Simulation summary

Calculations on CO-covered Al-terminated Al$_{3}$Ti(110) (cell cross-section 1.4 nm^2) with RPBE//rev-vdW-DF2 (remark: not checked against measurements; the surface itself rearranges) yield a coverage-averaged adsorption energy at 6.4/nm², per adsorbate, negative when stable of -0.49 eV and a coverage-averaged adsorption energy at 8.6/nm², per adsorbate, negative when stable of -0.40 eV.